DFT results

crystal & space group & case & functional & remark & result \\
\hline
tetragonal Ga2GeSe & I-42d & - & r2SCAN & signs depend on the cell's orientation & second-harmonic coefficient (d14) -169 pm/V \\
Nb4Co5As5 & I-4 & - & r2SCAN & - & strongest infrared line 291 cm-1; strongest infrared line's intensity 3494 km/mol; total infrared intensity 9104 km/mol; highest polar longitudinal frequency 345 cm-1 \\
monoclinic Sr2CdUO6 & P2_1/c & electrons as charge carriers & r²SCAN + spin-orbit coupling & The undoped crystal's own electrons and holes change the coefficient by 10 μV/K or more up to 10¹⁸ per cm³ at 900 K, and the second set's often at heavier doping and lower temperature too. Those values hang on the gap, and on giving electrons and holes the same relaxation time. r2SCAN usually makes a gap too narrow. HSE06 gives these bands a gap of 3.47 eV; The electrons are so heavy that they may hop rather than move in bands, which the calculation assumes & Seebeck coefficient at 900 K (doping 1e+18 per cm³) -590 μV/K; Seebeck coefficient at 900 K (doping 1e+19 per cm³) -616 μV/K; Seebeck coefficient at 900 K (doping 1e+20 per cm³) -418 μV/K; Seebeck coefficient at 900 K (doping 1e+21 per cm³) -213 μV/K \\
BaB2S4 & R-3c & - & r²SCAN and r²SCAN+rVV10 & - & highest polar longitudinal frequency 951 cm-1 \\
tetragonal Cu6TaNbS8 & P-4m2 & - & r2SCAN & - & strongest infrared line 415 cm-1; strongest infrared line's intensity 346 km/mol; total infrared intensity 955 km/mol; highest polar longitudinal frequency 440 cm-1 \\
triclinic InVO(PO4) & P-1 & - & r²SCAN+U & - & nearest neighbours (P–O) 1.53 Å; nearest neighbours (V–O) 1.95 Å; nearest neighbours (In–O) 2.23 Å \\
La2TeI2 & R-3m & - & r²SCAN+rVV10 & - & mean phonon frequency (La) 96 cm-1; mean phonon frequency (Te) 122 cm-1; mean phonon frequency (I) 75 cm-1 \\
hexagonal La3CuSiSe7 & P6_3 & - & r2SCAN & - & refractive indices for light polarised (across c) 2.772; refractive indices for light polarised (along c) 2.711 \\